1. monoclinic HfO2 [P21/c], Rh on Hf's site, charge 0, spin 1/2, about C1 symmetry, nucleus: O with 3 Hf at 2.15 to 2.30 Å and 1 Rh at 2.17 Å, 2.17 Å from the atom with the most spin: DD-PBE0 on HSE06 geometries ¹⁷O isotropic hyperfine coupling constant -5.72 MHz, ¹⁷O anisotropic hfi parameter (A∥ − a)/2 -2.37 MHz, eQV_zz/h at the ¹⁷O nucleus -3.73 MHz, Voronoi spin population of the atom 0.009 electrons